Computed values

Ti substituting for Ta (Ti_Ta) in TaNbMnB4 (Imm2, No. 44) (site fraction 1/5) was studied in PBEsol, where its lattice constant a equals 3.050 Å, its lattice constant b equals 3.197 Å, its lattice constant c equals 13.55 Å, its mean distance from the doped site to its 7 nearest neighbours equals 2.314 Å and its change in volume per atom equals -0.558 %. A neutral Al-on-Y antisite in Y3AlO (Pm-3m) (40-atom cell, from the pure elements) was studied in r²SCAN (remark: doubtful), where its defect formation energy equals 1.89 eV. Within BEEF-vdW, a neutral Ti self-interstitial (Ti_i) in TiWP2 (P-3m1, No. 164) (supercell of 36 atoms) is found to have a density of states within about 0.4 eV of the Fermi level of 0.484 states/eV per atom. ZnHg5Te6 (P31m, No. 157) was studied in MACE-MPA-0+D3(BJ) (machine-learned potential), where its energy of formation equals -0.14 eV per atom. AgCuIn2Bi2(110) (F222, No. 22) (4.8 Å thick film) was studied in HSEsol (remark: doubtful), where its work function equals 4.13 eV. Within LDA, Sn substituting for Ga (Sn_Ga) (next to 6 Mg and 3 Sc) in MgScGa (P31m, No. 157) (site fraction 1/9) (remark: doubtful: it includes the strain energy of another functional's geometry) is found to have a substitution energy of 0.27 eV. Within MACE-MPA-0 (machine-learned potential), Sr5CaAs4P2 (Amm2) is found to have a transverse speed of sound in a polycrystal of 2.551 km/s and an elastic Debye temperature of 273.6 K. Within SOGGA, BeZn2STe2(10-10) (P6_3mc, No. 186) (6.9 Å thick film) is found to have a surface energy of 0.31 J/m². Within MACE-MPA-0 (machine-learned potential), Sc2Ti2Sn2N (I4/mmm, No. 139) is found to have an elastic constant C44 of 27.36 GPa, a Poisson's ratio (Hill average) of 0.238, a longitudinal speed of sound in a polycrystal of 4.774 km/s, a transverse speed of sound in a polycrystal of 2.798 km/s and an elastic Debye temperature of 346.9 K. Within PBEsol, Sr5CaSn10 (Amm2) is found to have a density of states within about 0.4 eV of the Fermi level of 0.401 states/eV per atom, a shear modulus (Hill average) of 21.63 GPa, a Young's modulus (Hill average) of 54.38 GPa, a highest zone-centre vibration of the computed cell of 169.6 cm⁻¹, an energy of mixing from Sr3Sn5 and Ca3Sn5 in the Cmcm structure of 0.138 meV/atom and a Poisson's ratio (Hill average) of 0.257. Within r2SCAN+D3(BJ), Ga substituting for Ge (Ga_Ge) in SrZrGe2O7 (C2, No. 5) (site fraction 1/6) is found to have a net spin moment of the cell of 1 μB and a largest spin moment on one atom of 0.698 μB. Neutral Y on the Zn site (Y_Zn) in Y8IrZn2 (P-1, No. 2) (supercell of 33 atoms) was studied in r²SCAN, where its density of states within about 0.4 eV of the Fermi level equals 0.831 states/eV per atom. W9Sn2Pt16 (C2/m, No. 12) (dopant pair: middle) was studied in HSE06 (remark: doubtful: it includes the strain energy of another functional's geometry), where its interaction energy of the pair (negative for attraction) equals 0.106 eV. Ti2TaNbO8(010) (Immm, No. 71) (9.9 Å thick film) was studied in r²SCAN, where its surface energy equals 1.05 J/m². KLiCu2Br4(001) (I222, No. 23) (12.5 Å thick film) was studied in r²SCAN, where its surface energy equals 0.11 J/m². Within r²SCAN, a neutral In vacancy (11-fold site) in ZrPtIn5 (P4/mmm) (28-atom cell) is found to have a density of states within about 0.4 eV of the Fermi level of 0.388 states/eV per atom. As substituting for Te (As_Te) (site 2 of 3) in Zr2Ti2Se5Te3 (P1, No. 1) (site fraction 1/9) was studied in HSE06+D3(BJ) (remark: doubtful: it includes the strain energy of another functional's geometry), where its substitution energy equals 1.04 eV. Within PBEsol, CaPdGe(010) (P2_1/c, No. 14) (5.7 Å thick film) is found to have a density of states within about 0.2 eV of the Fermi level of 0.655 states/eV per atom. Within r2SCAN+rVV10, MgLaCoAl2 (P4/mmm, No. 123) (remark: doubtful: the average over energy may be far from the value at the Fermi level itself, and can even change the other way) is found to have a density of states within about 0.4 eV of the Fermi level of 0.374 states/eV per atom. Within PBEsol, MgLa2Pt2Al3(010) (Cm, No. 8) (4.3 Å thick film) is found to have a surface energy of 1.33 J/m². Within HSE06, a neutral Se vacancy (V_Se) (next to 1 Cd, 2 Pb and 3 Sn) in PbCdSn2Se4 (P-1, No. 2) (supercell of 32 atoms) is found to have a computed widest gap near the Fermi level of 0.848 eV and a computed gap between filled and empty levels of 0.848 eV. A neutral Cu vacancy (Vac_Cu) (next to 4 Al, 2 Cu and 2 V) in VCu5Al2 (Pmmm, No. 47) (supercell of 32 atoms) was studied in LDA, where its density of states within about 0.4 eV of the Fermi level equals 0.458 states/eV per atom, its net spin moment of the cell equals 0.000 μB and its largest spin moment on one atom equals 1.530 μB. YCuP (I4_1md, No. 109) was studied in WC, where its density of states within about 0.2 eV of the Fermi level equals 0.444 states/eV per atom. Within HSE06, Fe9Al2In10 (C2, No. 5) (remark: doubtful: it includes the strain energy of another functional's geometry) is found to have an energy of formation of 0.10 eV per atom.